HfZrS₃Te [P3m1, no. 156]; r2SCAN+rVV10; DOS near E_F (about ±0.4 eV) 0.172 states/eV per atom
Au3AgIn [P3m1], neutral Au-on-Ag antisite, 30-atom cell; DFT (PBEsol) (remark: doubtful); DOS near E_F (about ±0.4 eV) 0.311 states/eV per atom
HfZr₂C₃ [Immm, no. 71]; DFT (PBEsol); DOS near E_F (about ±0.4 eV) 0.159 states/eV per atom; intraband plasma frequency ω_p (isotropic average) 3.264 eV; ρ_0λ averaged over transport directions 30.66 10⁻¹⁶ Ω m²; alloy formation enthalpy from the Fm3̄m parent compounds ZrC and HfC 3.215 meV per atom
Ca4InBi [P4mm]; PBE+SOC (remark: doubtful); DOS near E_F (about ±0.4 eV) 0.669 states/eV per atom
hcp Ru [P6₃/mmc, no. 194], neutral native ruthenium interstitial (Ruᵢ), 36 atoms per supercell; DFT (PBEsol); DOS near E_F (about ±0.4 eV) 0.825 states/eV per atom
NbMo₂S₃Se₃ [P3m1, no. 156], neutral sulfur-on-molybdenum antisite (SMo) (site 1 of 2), 36 atoms per supercell; PBE+D3(BJ) (remark: doubtful); DOS near E_F (about ±0.4 eV) 0.387 states/eV per atom
In2Ga2PSb3 [R3m]; optB88-vdW; DOS near E_F (about ±0.4 eV) 0.103 states/eV per atom
Mg₂Cd₂SeTe₃ [Pmmm, no. 47], neutral selenium-on-tellurium antisite (SeTe) (next to 2 Cd and 4 Mg), 32 atoms per supercell; DFT (r2SCAN); DOS near E_F (about ±0.4 eV) 0.094 states/eV per atom
SiC [P63/mmc]; GFN1-xTB (tight binding); DOS near E_F (about ±0.4 eV) 0.000 states/eV per atom
rhombohedral MoB₂; DFT (PBE); DOS near E_F (about ±0.4 eV) 0.293 states/eV per atom
CoGa₃ [P4₂/mnm, no. 136]; DFT-LDA; DOS near E_F (about ±0.4 eV) 0.413 states/eV per atom
MnTiP₂ [P3̄m1, no. 164]; RPBE; DOS near E_F (about ±0.4 eV) 0.692 states/eV per atom; spin polarization around the Fermi energy -12.67 %; maximum local spin moment 2.393 μ_B
TiNbCo₆ [P4/mmm, no. 123]; DFT (PBEsol); DOS near E_F (about ±0.4 eV) 1.270 states/eV per atom
ε-W₂C; DFT (r2SCAN); DOS near E_F (about ±0.4 eV) 0.536 states/eV per atom
Li₄RhH₄ [I4/m, no. 87], substitutional nickel on the rhodium site (NiRh), 1 in every 4 substituted; DFT (r2SCAN); DOS near E_F (about ±0.4 eV) 0.133 states/eV per atom
Co3NiSi8 [C2/m], neutral Co vacancy (site 1 of 2), 36-atom cell; DFT (PBEsol); DOS near E_F (about ±0.4 eV) 0.246 states/eV per atom